HSE06-D3(BJ)//r2SCAN+rVV10 predicts that the reaction Al(SCH3)* + 2 F* → Al vacancy + AlF2(SCH3)(g) at a top Al atom (originally bonded to 3 O and 3 F) on fluorinated α-Al2O3(0001), with 15.3 F per nm² (1.37 nm² cell) (remark: not checked against measurements) has a desorption energy (E_des) of the etch product of 3.87 eV.
r2SCAN+rVV10 gives polar orthorhombic (Pca21) Hf0.25Zr0.75O2 with Ga on 12.5% of the cation sites and compensating vacancies on 3.12% of the O sites (stress-free, one quasi-random Zr21Hf7Ga4O62 cell) (remark: the polar phase is strongly distorted) a crystal density of 6.870 g/cc and an effective frequency of the polar phonons of 270 cm^-1.
r2SCAN predicts that a Zn atom (with a share of the trapped electrons; neighbours O at 1.96, 2.01 and 2.10 Å; nearest metal In at 2.75 Å; 1.94 Å from the defect) at an O vacancy with one H 4.3 Å away (charge -1; as H on metal; the missing O was bonded to 2 In and 2 Zn; the metals nearest to the vacant site are In at 1.7 Å, Zn at 1.9 Å, Zn at 2.0 Å, Zn at 2.6 Å and Zn at 3.3 Å) in amorphous phase of In-Ga-Zn-O with 1:1:2 cation stoichiometry (remark: a learned potential made the glass; it may ionize in a larger cell; metals trap two of the electrons, and in HSE06 such forms are almost never as stable as charge +1; includes a lasting rearrangement of the glass) has a sphere-projected s population difference for the same atom (defective minus defect-free) of 0.06.
r2SCAN+rVV10 predicts that wurtzite ZnO co-doped with Li (25% of cation sites) and B (25% of cation sites) (fully relaxed, single Zn24Li12B12O48 SQS) has a ū (cell-averaged internal parameter) of 0.3882.
r2SCAN on r2SCAN+rVV10 geometries gives the reaction Sn-O + NH3 → Sn-NH2 + H-O of one molecule with one Sn-O bond in ZnSnO3 in the amorphous state (scission of one typical 2.04 Å bond, first shell of attacked Sn: 6 O, of departing O: 2 Sn + 1 Zn, O-centered angles involving this bond 127° and 128°) (remark: not checked against measurements; a learned potential made the glass; other bonds change too; the search is unsure in glasses with a metal; includes a lasting rearrangement of the glass) an initial-state energy (molecule next to the bond) referenced to the free gas and the bare glass of 1.50 eV.
r2SCAN ΔSCF on HSE06 geometries predicts that a Si atom (bonded to 1 O at 1.66 Å, 2 Ge at 2.35 to 2.36 Å and 1 Si at 2.42 Å; bonded to the added O; 0.7 Å into the Si0.75Ge0.25 from the Si0.75Ge0.25/SiO2 interface at the channel's lower face) at a Si dangling bond (backed by two Ge and one Si) with added OH (charge 0; 0.3 Å into the amorphous SiO2 from the Si0.75Ge0.25/SiO2 interface at the channel's lower face) in a stack of HfO2/SiO2 on Si0.75Ge0.25(001) pseudomorphically strained to Si (remark: atoms' shifts narrowly missed their lab check; one small model of the interface; the alloy is an ordered stand-in; the frozen core made Si's shifts 12% too large in test molecules) has a Si 2p core-level shift relative to the same atom in the defect-free structure of 0.79 eV.
ωB97M-V/C-PCM//B3LYP-D4 gives Si-H bond oxidation by H2O2 in aqueous solution (Si cluster model SiH(SiH3)F-H) (3 extra explicit H2O, [etchant] = 1 M, multistep oxidation pathway) (remark: this method missed its lab check) a ΔG‡(25 °C, largest rise from reactants or any earlier minimum) of 120.8 kJ/mol and a log10 of the pseudo-first-order Eyring rate constant per bond in s⁻¹ at 25 °C and 1 mol/L etchant of -8.4.
r2SCAN ΔSCF gives an O atom (neighbours Zn at 1.96 Å (which has 4 O), In at 2.11 Å (5 O), In at 2.15 Å (4 O), In at 2.40 Å (5 O); 2.64 Å from the defect) at an O vacancy holding two H (charge 0; as two H on metals; the missing O was bonded to 3 In and 1 Zn; nearest metals In at 2.2 Å, Zn at 2.2 Å, In at 2.3 Å, In at 2.5 Å and Ga at 3.2 Å) in amorphous In-Ga-Zn oxide (In:Ga:Zn = 4:1:1) (remark: not checked against measurements; a learned potential made the glass) a ΔEB(O 1s) with respect to the pristine-film O average of 0.07 eV.